DFT results

Within MACE-MPA-0 (machine-learned potential), NbW<sub>3</sub>Si<sub>8</sub> (space group #65) is found to have a formation enthalpy of -0.39 eV/atom.
CoScC (space group #131) (spin-unpolarized) was studied in DFT-PBEsol, where its average DOS within approximately ±0.4 eV of the Fermi level equals 0.664 states/eV per atom and its E − E(FM start) equals 2.49 meV per Co atom.
A free-standing 2D crystal of SnGeS<sub>3</sub> (ε<sub>biax</sub> = +3% in plane) was studied in BLYP, where its conduction band minimum below the vacuum level equals 3.77 eV.
Nb3CoNi2Si3 (space group P3m1) (+1% biaxial strain in the (0001) plane) was studied in DFT-PBEsol, where its calculated E<sub>g</sub> equals 0.00 eV.
Within DFT (LDA), AgLi<sub>5</sub>Se<sub>4</sub> (space group #12) is found to have an average DOS within approximately ±0.2 eV of the Fermi level of 0.170 states/eV per atom.
Within DFT-HSE06, N2SSeTeY4 (space group P-1, triclinic) (P-1 site ordering, fraction of unlike pairs = 80%) is found to have a configurational energy (Cm ordering taken as zero) of 1.900 meV per atom.
Within PET-MAD-S 1.6 (machine-learned potential), Sn<sub>3</sub>GeSe<sub>4</sub> (space group #160) is found to have a volume of 28.3 Å³/atom.
Within r2SCAN+rVV10, carbon dioxide phase I is found to have an electron effective mass m* of 0.69 m_0.
Within DFT-PBEsol, Ba<sub>5</sub>Se<sub>4</sub>Te (space group #87) is found to have a formation enthalpy of -1.98 eV/atom.
Within DFT-r2SCAN, BeHgGe2As4 (space group P1) is found to have a density ρ of 6.044 g cm⁻³, a nearest-neighbor distance averaged over all atoms of 2.370 Å, a lattice constant a of 6.892 Å, a b of 6.897 Å and a unit-cell edge length c of 8.006 Å.
Within DFT (LDA), MgLa2CrO6 (space group R-3) is found to have an average DOS within approximately ±0.2 eV of the Fermi level of 0.509 states/eV per atom, a spin polarization around the Fermi energy of 100 % and a maximum spin magnetic moment on a single atom of 1.531 μB.
Within DFT-HSE06, CoFeRu<sub>4</sub>Sc<sub>6</sub> (space group #123) (under uniaxial strain of +3% in the [100] direction) is found to have a calculated E<sub>g</sub> of 0.00 eV.
Within HSE12, MgAgP (space group P4/nmm) is found to have a wavenumber of the lowest-lying optical phonon at the Brillouin zone centre (negative if imaginary) of 62.13 1/cm.
RuIr<sub>5</sub>Ta<sub>2</sub>Si<sub>4</sub> (space group #139) was studied in r2SCAN+SOC, where its average DOS within approximately ±0.4 eV of the Fermi level equals 0.465 states/eV per atom.
C10H10Cl4N2Pt (space group C2/m) (at 3 GPa) was studied in DD-PBE0, where its calculated E<sub>g</sub>^dir equals 2.931 eV.
Within DFT-PBEsol, AlLaO (space group #129) (+2% isotropic strain within the (001) plane) is found to have a calculated E<sub>g</sub> of 0.00 eV.